DFT results

At the r²SCAN level, a V_Al^0 center (next to 3 As and 1 P) in Al3PAs2 (Imm2, orthorhombic) (supercell of 30 atoms) shows a mean outward shift of the defect site's first shell of neighbours of -0.085 Å and a largest shift of a host atom of 0.172 Å.